First-principles data

Q: What does PET-OMat-S (machine-learned potential) give for NaHf$_2$Cl$_6$ (sodium hafnium chloride) in P-31m?
A: The heat of formation is -1.7 eV/atom.

Task: estimate the rVV10 result for C$_4$MnNS$_5$ in C2/c (at 2 GPa).
Answer: a 12.34 Å, b 6.824 Å, c 10.55 Å, density ρ 2.167 g/cm³, mean distance to the closest neighbouring atom 1.563 Å and shortest Mn–X distance (X in the first shell) 1.702 Å

Q: What does DFT (r2SCAN) give for Ba$_7$In$_3$O$_2$ (barium indium oxide) in Cmmm?
A: The electronic DOS in a window of about ±0.4 eV centered on the Fermi energy is 0.586 states/eV per atom, the isotropic shear modulus μ (Hill approximation) is 18.41 GPa, the Young's modulus (Voigt–Reuss–Hill average) is 46.50 GPa, the Poisson's ratio (Hill) is 0.263, the longitudinal sound speed in the polycrystalline material is 3.221 km s⁻¹ and the v$_t$ (polycrystal) is 1.826 km s⁻¹.

Task: estimate the GFN1-xTB (tight binding) result for ordered Ge$_{0.75}$Si$_{0.25}$ in P2$_1$/m.
Answer: cell volume per atom 24 Å³/atom

Q: What does vdW-DF-cx give for ordered Mg$_{0.25}$Cd$_{0.75}$S in R3m (remark: doubtful: it includes the strain energy of another functional's geometry)?
A: The heat of formation is -0.9 eV/atom.

Q: What does DFT (r2SCAN) give for Ti$_3$MoSi$_4$ (titanium molybdenum silicide) in Pm (-1.5% equibiaxial strain in (001))?
A: The a is 4.881 Å, the b is 3.597 Å, the c is 6.508 Å, the density ρ is 5.114 g/cm³, the mean distance to the closest neighbouring atom is 2.438 Å and the shortest Ti–X distance (X in the first shell) is 2.505 Å.

Q: What does mBEEF give for ordered Zr$_{0.375}$Hf$_{0.625}$Si in Pm?
A: The electronic DOS in a window of about ±0.4 eV centered on the Fermi energy is 0.269 states/eV per atom.

Q: What does optPBE-vdW give for Ti3V3C4 in P3m1?
A: The net spin moment is 0.1 μB/atom.

Task: estimate the DFT (r2SCAN) result for Cu$_6$CAs$_2$ in P-31m (at 10 GPa).
Answer: electronic DOS in a window of about ±0.2 eV centered on the Fermi energy 0.143 states/eV per atom

Q: What does HSE06@PBE give for a sheet of SnS2 (+2.4% biaxial strain in its plane)?
A: The conduction band minimum below the vacuum level is 5.1 eV.

Q: What does DFT (PBEsol) give for Ca$_2$TiO$_4$ (calcium titanium oxide) in P4$_1$22 (under uniaxial strain of +0.5% in the [001] direction)?
A: The cell volume per atom is 13 Å³/atom.

Task: estimate the PET-OMat-S (machine-learned potential) result for intermetallic Ti$_4$CoZn$_3$ in P4/mmm.
Answer: c$_{44}$ 45.34 GPa, Poisson's ratio (Hill) 0.375, longitudinal sound speed in the polycrystalline material 5.133 km s⁻¹, v$_t$ (polycrystal) 2.296 km s⁻¹ and Debye temperature (elastic) 313.0 K